initially bare bixbyite In2O3(111), after adsorbing 20.3 H per nm², reaction 1/2 H2(g) → H(surface), 1.78 nm² cell by HSE06//r2SCAN+rVV10 (remark: not checked against measurements; a rebuilt layer, which a real surface needn't reach; electrons probably enter the slab's conduction band, so it's sensitive to the cell and method) => coverage-averaged reaction energy, 13.5 nm⁻² → this coverage 0.24 eV
tetragonal SrTiO3, substitutional Au on the Ti site (Au_Ti), charge -2, spin 1/2, about C1 symmetry, nucleus: O with 1 Ti at 1.75 Å, 1 Au at 2.31 Å and 3 Sr at 2.45 to 3.08 Å, 2.31 Å from the atom with the most spin by HSE06 hybrid DFT (remark: this charge is never the stable one; some of the distortion may be the host's own) => Fermi contact hyperfine coupling a_iso of ¹⁷O 7.71 MHz, uniaxial hyperfine constant b of the oxygen-17 nucleus (A∥ = a + 2b) -0.32 MHz, ¹⁷O quadrupole coupling constant -1.49 MHz, nuclear quadrupole coupling asymmetry η 0.60, Voronoi spin population of the atom -0.005 electrons, local s-channel spin population (PAW-sphere projection) -0.001 electrons
monoclinic HfO2 (P21/c), C on O's site next to Sr on Hf's site, charge -2, on the O site with 3 Hf at 2.04 to 2.14 Å, atom: Hf with 6 O at 1.97 to 2.49 Å and 1 C at 2.11 Å, 2.1 Å from the defect by PBEsol ΔSCF on r2SCAN geometries (remark: such values missed their lab check, which had only other elements; the frozen core may make Hf's shifts 10 to 20% too large) => Hf 4f core-level shift relative to the perfect crystal -1.28 eV
h-BN (P63/mmc), N on B's site next to interstitial H, at the measured lattice, charge 0, spin 1/2, about Cs symmetry, nucleus: B with 3 N at 1.44 to 1.45 Å, 3.06 Å from the atom with the most spin, mean of 2 alike by PBEsol on HSE06 geometries => a_iso(¹¹B) -0.12 MHz, A_dip(¹¹B) (A∥ = A_iso + 2A_dip) 0.67 MHz, e²qQ/h for ¹¹B 3.45 MHz, Voronoi spin population of the atom 0.001 electrons
zinc-blende InP (F-43m), Bi on In's site, in its lowest form at each charge by DD-r2SCAN => principal value of the isotropic elastic dipole tensor, P, for q = +2 and EF = E_VBM (positive = expansive) 5.3 eV
antiparallel bilayer made of CdCl2 lying on GaSe, transformed by interlayer sliding from AbbA BaC stacking into AbbA CbA stacking, bottom-up stacking notation, uppercase anions, strained into a commensurate 1×1 cell by r2SCAN+rVV10 (remark: not checked against measurements) => energy barrier for sliding out of AbbA BaC stacking 13.93 meV per unit cell, sliding barrier per area (out of AbbA BaC stacking) 1.132 meV/Å², sliding barrier out of AbbA CbA stacking 11.83 meV per unit cell
sinoite (Si2N2O), B–N complex (B_Si–N_O), charge +2, C1 symmetry, local vibrational mode: the 2nd highest of 2 by r2SCAN meta-GGA (remark: its lab check passed, but had no case like this; the ground state's spin is unsure) => ν_harm(¹⁵N) − ν_harm(¹⁴N) for isotopic substitution of the defect N -18.0 cm^-1, change in harmonic wavenumber when the defect's boron-11 atom is replaced by boron-10 4.3 cm^-1, Δω_harm (¹⁴N → ¹⁵N, one N at 1.28 Å from the defect N) -21.4 cm^-1
glassy Nb2O5, one triplet O2 molecule, at one cell's bottleneck, in a ring of 7 Nb and 7 O atoms, centred 2.05 Å from the nearest atom of the undisturbed glass, closest contact O to O 2.31 Å by r2SCAN on r2SCAN+rVV10 geometries (remark: not checked against measurements; a learned potential made the glass; bonds of the glass change; the search can miss sites where the gas takes an electron or reacts) => energy barrier for permeation from the gas phase to the highest saddle point on the most favourable path through the glass 1.74 eV, activation energy for diffusion, from the most stable site to the top of the easiest path through the glass 1.79 eV
aqueous [Cu(NH3)2(H2O)4]³⁺/²⁺ couple by r2SCAN-D4/SMD//B3LYP-D4 with 12 explicit outer waters (remark: the method's mean absolute error on like measurements is 0.30 V) => E°_red (vs. SHE) 1.73 V
gaseous SbMe2(NEt2), name: (diethylamido)dimethylantimony by binary-encounter-Bethe (BEB) theory on Hartree-Fock orbitals with an ωB97M-V threshold (remark: not checked against measurements) => Maxwellian-averaged ionization rate coefficient at an electron temperature of 2 eV 1e-15 m³/s, Maxwellian-averaged ionization rate coefficient at an electron temperature of 3 eV 6.3e-15 m³/s, Maxwellian-averaged ionization rate coefficient at an electron temperature of 5 eV 3.5e-14 m³/s, Maxwellian-averaged ionization rate coefficient at an electron temperature of 10 eV 1.7e-13 m³/s
thermal Rh ALD recipe on Rh(100) with Rh(HFAC)(CO)2 dosed first and Si2H6 second, doses: 10 Pa for 2 s then 100 Pa for 10 s, with 5 s purges, hfac: hexafluoroacetylacetonate by a mean-field microkinetic model on optB88-vdW//rev-vdW-DF2 (worse than guessing on published processes) (remark: this model missed its lab check; the model has no sink for the precursor's carbon, so any that stays limits growth; no growth of Rh, with solid RhSi favoured; that may be false, as this functional puts deposition too far uphill) => net number of Rh atoms deposited per unit area per cycle at 400 °C 0.00 atoms/nm²
InGaZnO4 (P2/m), Mg on Zn's site next to interstitial F, with its cations ordered, net spin 2 μB at charge +1 and 1 μB at charge 0, in a metastable form at charge 0 by DD-r2SCAN (remark: the same atoms are lower as another defect; the spin is unsure; such values missed their lab check) => energy of the effective phonon mode at charge +1, 1D configuration coordinate for the +1/0 transition 26 meV, lattice relaxation energy in charge state 0, starting from the relaxed structure of charge state +1 1.40 eV, dimensionless Huang–Rhys coupling constant S for the defect relaxing in charge state 0 from its charge +1 geometry 44, energy of the effective phonon mode at charge 0, 1D configuration coordinate for the +1/0 transition 28 meV, full width at half maximum of the emission band at 0 K for electron capture at charge +1 0.52 eV
Σ5 (210)[001] symmetric tilt GB in CsCl-type RuAl with Co on Ru sites, solute coverage of 0.84 nm⁻² by LDA + Landauer transport (remark: the same calculation in r2SCAN missed its lab check on pure metals' clean boundaries; what a magnetic solute adds depends strongly on the functional; may not be converged) => spin-up specific resistance 3.61 fΩ m², specific resistance for spin-down electrons 3.55 fΩ m²
a-InGaO (In:Ga = 1:5), O atom (neighbours Ga at 1.86 Å (which has 4 O), Ga at 1.87 Å (5 O), In at 2.05 Å (5 O); 3.35 Å from the defect) at an O vacancy (charge 0; the missing O was bonded to 1 In and 2 Ga; nearest metals Ga at 1.3 Å, Ga at 1.4 Å, In at 2.6 Å, Ga at 3.3 Å and In at 3.7 Å) by HSE06 on r2SCAN geometries (remark: such values missed their lab check; a learned potential made the glass) => ¹⁷O NMR quadrupolar coupling parameter C_Q 6.13 MHz, asymmetry parameter of the nuclear quadrupole interaction 0.47
Al2O3 on 4H-SiC(0001), O atom (bonded to 3 Al at 1.81 to 1.96 Å; 4.8 Å from the defect's centre; 4.0 Å into the amorphous Al2O3 from the interface at the C face (000-1) of 4H-SiC) at an O vacancy (charge 0; 1.8 Å into the amorphous Al2O3 from the interface at the C face (000-1) of 4H-SiC) in a stack by HSE06 hybrid DFT (remark: one small model of the interface) => ground-state IAO charge of O -0.87 e
solid Ca(dme)(C5H5)2, molecular crystal, space group Fdd2, 2 formula units per primitive cell by r2SCAN-D4//rev-vdW-DF2 (remark: the same calculation in rev-vdW-DF2 missed its lab check on differences between like compounds) => electronic sublimation energy (no vibrational corrections) 125.2 kJ mol⁻¹, enthalpy change on sublimation at 298 K 119.0 kJ mol⁻¹, dispersion component (D4) of the static energy of sublimation 60.0 kJ mol⁻¹
amorphous In-Zn oxide (In:Zn = 5:1), O atom (bonded to 2 In and 2 Zn; to 1 In and 2 Zn without the defect; 3.58 Å from the defect) at interstitial H (charge -1; as H on metal; nearest metals In at 1.9 Å, In at 1.9 Å, In at 3.2 Å, In at 3.2 Å and In at 3.5 Å) by r2SCAN meta-GGA (remark: not checked against measurements; a learned potential made the glass; usually not the lowest form at this charge; includes a lasting rearrangement of the glass; without the cell's charged background, about 0.2 eV higher per unit of positive charge; with the core hole its sign may differ) => O 1s BE shift (initial state only) vs. mean O BE of the defect-free film 0.07 eV, ΔEB(O 1s, initial state) with respect to the same site in the defect-free cell 0.31 eV
Pd diffusion along the coincidence interface of Rh(111) with Al-terminated α-Al2O3(0001), matched at 3:1 surface cells, rotated by 30°, Al2O3 strained by -2.2% and -2.2% by GGA-PBEsol (remark: the same calculation in r2SCAN missed its lab check; an idealized interface; the cell's two interfaces act on each other across the thin layer) => migration energy of the Pd–vacancy pair on Rh sites along [-101] 1.76 eV, migration energy of the Pd–vacancy pair on Rh sites along [1-21] 1.76 eV
MoCl5* on CO-precovered Mo(321), 7.2 CO nm⁻², slab cell with a surface area of 1.11 nm² by optB88-vdW//rev-vdW-DF2 (remark: the same calculation in rev-vdW-DF2 missed its lab check on clean surfaces; the layer rearranges into a higher form than its reference, and a lower one may exist; it may split as it lands) => adsorption energy E_ads (negative = bound) -4.44 eV
a-InGaO (In:Ga = 2:1), Ga atom (bonded to 4 O; 2.94 Å from the defect) at an O vacancy (charge +2; the missing O was bonded to 3 In; nearest metals In at 2.3 Å, In at 2.6 Å, Ga at 2.9 Å, In at 3.3 Å and Ga at 3.4 Å) by r2SCAN meta-GGA (remark: such values missed their lab check; a learned potential made the glass) => NQCC C_Q for Ga-71 19.0 MHz, asymmetry parameter of the nuclear quadrupole interaction 0.52
a-InZnO (In:Zn = 2:1), O atom (bonded to 4 Zn at 1.94 to 2.01 Å), pristine, quenched model 3 by r2SCAN with semicore states (remark: such values missed their lab check; a learned potential made the glass) => ¹⁷O NMR quadrupolar coupling parameter C_Q -2.06 MHz
diffusion of the pair of substitutional S and a vacancy on Sc sites along the Σ5 (310)[001] symmetric tilt grain boundary in L12 Al3Sc by RPBE (remark: not checked against measurements; a path might leave an antisite behind; a lower path may exist) => migration barrier along [1-30] 3.28 eV
Ga dangling bond with two Sb and one O back-bond near the Al2O3/Ga-terminated GaSb(001) interface, 0.2 Å into the GaSb from interface 1, the upper cation-terminated (001) face of GaSb against Al2O3, total charge 0, reaction: Ga• + HF → Ga-F + H by HSE06 hybrid DFT (remark: one path at one site in one model; the released atom ends up bonded, not free; an end point may not be fully relaxed; the path dips below its start; the reactants have a lower arrangement; not checked against measurements) => IS energy referenced to the separated reactants, neutral dangling bond and gas-phase HF 0.03 eV
monoclinic ZrO2, Nb–Sr complex (Nb_Zr–Sr_Zr), charge 0, spin 1/2, about C1 symmetry, nucleus: Zr with 7 O at 2.03 to 2.25 Å, 3.12 Å from the atom with the most spin by r2SCAN on HSE06 geometries (remark: this charge is never the stable one; the isotropic part is numerically unsure by about 3 MHz; the isotropic part lacks core polarization; in a test radical the isotropic part was over 25% off the all-electron value) => isotropic hyperfine parameter a for zirconium-91 4.41 MHz
alpha-cristobalite SiO2 (101) surface carrying 4.9 × 10¹⁴ single silanols/cm², band of the antisymmetric deformation of CH3 bonded to Si (6 modes per cell) at the reacting site before the step O-SiMe3* + Al2Me6 → O-Al2Me5* + SiMe4 (earlier: SiMe3(NMe2) binds at O-H and loses NMe2 as HNMe2), 1.6 nm² per periodic cell by GGA-PBEsol (remark: not checked against measurements; rough, from few k-points) => total in-plane IR intensity per cell (both components added) 6.3 km/mol
third transition state in the aqueous cleavage of the B-O bond of BF2-OSi(OH)3 (a cluster model of borosilicate glass) by OH⁻ with N(CH3)4⁺, 3 further explicit waters, etchant at 1 mol/L, its parts already together, associative path; at this point: B-O breaks by B3LYP-D4/C-PCM => r(B–O_leaving) 1.860 Å, imag. freq. (abs. value) 169 cm^-1
reaction Ir(CH2CHCHCH2)(Cp)* → Ir(Cp)* + CH2CHCHCH2* on Ir(211) precovered with 7.7 O per nm², slab cell with a surface area of 1.82 nm² by harmonic transition-state theory on RPBE//rev-vdW-DF2 (remark: may be too fast, as any rise to the separated fragments isn't counted) => common logarithm of the reaction probability per surface collision from the gas phase at 300 °C, layer blocking not included -19.7
zircon-type HfSiO4, Al–F complex (Al_Si–F_O), charge +1, spin 1/2, about C1 symmetry, nucleus: Hf with 8 O at 2.05 to 2.29 Å, 2.2 Å from the atom with the most spin by HSE06 hybrid DFT => Voronoi spin population of the atom -0.010 electrons, l = 1 component of the spin population in the atom's PAW sphere -0.001 electrons, d-projected spin magnetization within the atom's PAW sphere -0.010 electrons
MoN (Pnma), Ga migration by the vacancy mechanism, on Mo's site, paired with a vacancy of Mo, axes b < c < a by RPBE on r2SCAN geometries (remark: not checked against measurements; the perfect host can distort, which makes this less sure; a structure wasn't relaxed in its final electronic state) => binding energy of the solute–vacancy pair (positive values mean binding) 0.65 eV
amorphous In-Ga-Zn oxide (In:Ga:Zn = 2:1:3), O atom (bonded to 2 In and 1 Ga at 1.85 to 2.15 Å), defect-free, quenched sample 3 by r2SCAN with semicore states (remark: such values missed their lab check; a learned potential made the glass) => ¹⁷O NMR quadrupolar coupling parameter C_Q 4.20 MHz
interstitial H near the interface of SiO2 on Si0.75Ge0.25(001) strained to Si, 0.6 Å into the amorphous SiO2 from interface 1, bonded to 1 Si at charge +1, bonded to 1 Si at charge -1, Fermi level at the VBM of Si0.75Ge0.25, against H2 molecules by r2SCAN meta-GGA (remark: one site in one model; includes a wider rearrangement of the stack; its rebonding leaves an atom further out short of a bond; not checked against measurements) => E_f (q = 0) 0.19 eV, E_f (q = -1) 0.97 eV
lone Mg ad-atom on Hf(0001) by transition-state theory on RPBE with PBEsol's prefactor (remark: the same calculation in r2SCAN+rVV10 missed its lab check on barriers; the slab's magnetism may be an artefact) => single-path hopping rate in the most favorable direction at 25 °C 7.3e+10 s⁻¹